Simulation summary

When an O atom (bonded to 3 Ga; 3.64 Å from the defect) at interstitial H (charge -1; as a hydroxyl; nearest metals Ga at 2.4 Å, Ga at 2.4 Å, Ga at 2.6 Å, In at 2.9 Å and In at 3.1 Å) in amorphous In-Ga oxide (In:Ga = 1:1) is calculated with DFT-r2SCAN (remark: such values missed their lab check; a learned potential made the glass; it may ionize in a larger cell; metals trap two of the electrons, and in HSE06 such forms are almost never as stable as charge +1; includes a lasting rearrangement of the glass), the quadrupole coupling C_Q of ¹⁷O is 6.03 MHz and the field-gradient asymmetry η is 0.33. We ran a collision-limit estimate on r2SCAN-D4//PBE0-D3(BJ) on the gas-phase reaction Zn(SiCl3)Cl → ZnCl + SiCl3 (remark: not checked against measurements) and found that its log10 of an upper bound on the high-pressure rate constant in s⁻¹ (200 °C) is -12.1, its log10 of an upper bound on the high-pressure rate constant in s⁻¹ (300 °C) is -6.7 and its log10 of an upper bound on the high-pressure rate constant in s⁻¹ (400 °C) is -3.0. We ran DFT-r2SCAN on F at the [-111] Σ13 (431) symmetric tilt grain boundary in bcc Mo (solute coverage of one atom per 1.01 nm²) (remark: not checked against measurements) and found that its free-surface segregation energy from a substitutional site in bulk Mo (negative if bound) (solute at its most stable site on either fracture surface) is -5.97 eV. When the gas-phase dissociative electron attachment e⁻ + MoCl2(NCMe)2 → MoCl2(NCMe)⁻ + MeCN (NCMe: acetonitrile) is calculated with ωB97M-V//ωB97X-D3(BJ) (remark: not checked against measurements; a ground state's spin is unsure), the thermochemical threshold energy at 0 K is -1.01 eV. When gaseous Ir(NMe2)3⁺ (doublet, cation of: tris(dimethylamido)iridium) is calculated with ωB97X-D3(BJ), the zero-point energy is 6.761 eV. We ran DFT-HSE06 on a threefold-coordinated Al with a dangling bond (bonded to three N) near Si3N4/Al0.25Ga0.75N interfaces on polar Al0.25Ga0.75N faces (0.7 Å into the Al0.25Ga0.75N from interface 1, the metal face, (0001), of Al0.25Ga0.75N against Si3N4, total charge +1, reaction: Al-H + H on an anion → bare Al + H2) (remark: one path at one site in one model; not checked against measurements) and found that its energy of the initial state relative to the neutral dangling bond alone, H2 in the gas and a hole at the valence edge of Al0.25Ga0.75N is -3.87 eV, its energy of the transition state relative to the neutral dangling bond alone, H2 in the gas and a hole at the valence edge of Al0.25Ga0.75N is -2.78 eV and its energy of the final state relative to the neutral dangling bond alone, H2 in the gas and a hole at the valence edge of Al0.25Ga0.75N is -2.97 eV. We ran r2SCAN+rVV10 on a slab model of the orthorhombic Pca21 HfO2 (001) surface (free-standing, 6 cation layers) (polar c direction, ε_∥ = -3% (biaxial), each 25 Å² cell carrying 1 extra OH⁻ on its positive surface and 1 extra H⁺ on its negative surface) (remark: not checked against measurements; sensitive to the arrangement of H; the k-mesh can miss a band edge) and found that its ionisation energy (polarization's positive face) is 6.12 eV, its ionisation energy (polarization's negative face) is 6.70 eV, its electron affinity (polarization's positive face) is 2.73 eV, its electron affinity (polarization's negative face) is 3.30 eV and its calculated band gap (counting any surface states) is 3.39 eV. When ruthenium at the coincidence-lattice interface of rhodium (111) with the titanium-terminated (111) face of TiN (1.00 nm² of interface per solute atom, surface cell ratio 16:13, relative rotation 13.9°, residual TiN strain -0.4% / -0.4%) is calculated with RPBE (remark: not checked against measurements; an idealized interface, with no sites tried inside the TiN), the segregation energy from a substitutional site in bulk Rh (negative if bound) (most stable site) is 0.08 eV.